Calculated properties

Within WC, N_O (site 4 of 4) in TiSi₃O₈ [P2/m] (N doping level: 12.5%) is found to have a cell spin magnetic moment of 1 μ_B and a largest atomic spin magnetic moment of 0.554 μ_B.
In substituting for Cd in Rb2CaCdF6 [Fm-3m] (1 in 4) was studied in DFT (PBEsol) (remark: doubtful: the moment doesn't fit the electron count, so bands are partly filled on this k-mesh), where its cell spin magnetic moment equals 0.750 μ_B and its largest atomic spin magnetic moment equals 0.191 μ_B.
Mn_V in InVO₄-V (1/4 substitution) was studied in TASK, where its cell spin magnetic moment equals 2 μ_B and its largest atomic spin magnetic moment equals 2.607 μ_B.
Within B3PW91, Re_Mn (site 1 of 2) in MgMn₅O₈ [I4̄m2] (1/10 substitution) (remark: not the ground state; doubtful) is found to have a cell spin magnetic moment of 38 μ_B and a largest atomic spin magnetic moment of 4.525 μ_B.
Ga_Ti in TiSnS₄ [I4̄] (1/5 substitution) was studied in DFT (r2SCAN), where its cell spin magnetic moment equals 0.999 μ_B and its largest atomic spin magnetic moment equals 0.111 μ_B.
Ga_Si in CuInSiO₄ [Imma] (1/6 substitution) was studied in r2SCAN+D3(BJ), where its cell spin magnetic moment equals 1 μ_B and its largest atomic spin magnetic moment equals 0.302 μ_B.
Cd_Cr in MgCr₂O₄ [I4₁/amd] (1/8 substitution) was studied in DFT (PBEsol) (remark: doubtful: the moment doesn't fit the electron count, so bands are partly filled on this k-mesh), where its cell spin magnetic moment equals 2.549 μ_B and its largest atomic spin magnetic moment equals 2.663 μ_B.
Within DFT (r2SCAN), Sb_Ti in Ba₂ZrTiO₆ [Fm3̄m] (1/4 substitution) (remark: doubtful) is found to have a cell spin magnetic moment of 0.333 μ_B and a largest atomic spin magnetic moment of 0.075 μ_B.
Within DFT (r2SCAN), Pt_Pd (site 4 of 4) in Co₇Pd₄Ni₃ [P3m1] (Pt doping level: 8.33%) (remark: doubtful: differences from other cells or methods may come from unequal k-meshes, smearings or other settings) is found to have a cell spin magnetic moment of 49.32 μ_B.
Within DFT (r2SCAN), P_Se (site 2 of 2) in a sheet of Mo₂SSe₂Te (1/12 substitution) is found to have a cell spin magnetic moment of 1 μ_B and a largest atomic spin magnetic moment of 0.226 μ_B.
Within DFT (r2SCAN), Ir_Ti in ilmenite-type ZnTiO₃ (Ir doping level: 25%) is found to have a cell spin magnetic moment of 1 μ_B and a largest atomic spin magnetic moment of 0.502 μ_B.
Within PBEsol+SOC, V_In (q = 0) (site 1 of 2) in In₂Ga₂Al₃P₇ [R3m] (periodic cell with 42 atoms) (remark: doubtful: the moment doesn't fit the electron count, so bands are partly filled on this k-mesh) is found to have a cell spin magnetic moment of 1.214 μ_B, a largest atomic spin magnetic moment of 0.286 μ_B and a largest single-atom μ_orb (magnitude) of 0.002 μ_B.
Within TASK, N_O (site 5 of 5) in Lu₂Si₂O₇ [P2₁/m] (1/28 substitution) is found to have a cell spin magnetic moment of 1 μ_B and a largest atomic spin magnetic moment of 0.604 μ_B.
Within hybrid DFT (HSE06), V_K (q = 0) (site 2 of 2) in aureolin (K₃CoN₆O₁₂) (periodic cell with 44 atoms) is found to have a cell spin magnetic moment of 1 μ_B.
I_Se (site 5 of 5) in Zr₂Sn₃S₅Se₅ [P3m1] (1/15 substitution) was studied in DFT (LDA) (remark: doubtful), where its cell spin magnetic moment equals 0.001 μ_B and its largest atomic spin magnetic moment equals 0.000 μ_B.
Within MS-PBEl, V_Li (q = 0) (6-fold site) in Li₂SiTeO₆ [R3] (periodic cell with 70 atoms) is found to have a cell spin magnetic moment of 1 μ_B and a largest atomic spin magnetic moment of 0.090 μ_B.